Calculated properties

HSE06 with spin–orbit coupling run on aluminum antimonide/AlAs0.25Sb0.75 interface grown on GaSb(001) finished: electron barrier from the first layer into the second = -0.183 eV, hole barrier from the first layer into the second = 0.107 eV, calculated first layer's gap = 1.456 eV, calculated second layer's gap = 1.380 eV
r2SCAN+rVV10 run on P63/mmc MnTe(0001) on P63/mmc Sc2O2S(0001) finished: work of separation = 0.20 J/m², shortest distance across = 3.29 Å, interface dipole = -0.19 eV
r2SCAN run on Mg3La on Si(110) finished: interface energy = -0.62 J/m²
r2SCAN+rVV10 with HSE06 band edges run on MoTeSe on WS2 finished: electron barrier from the lower sheet into the upper = -0.367 eV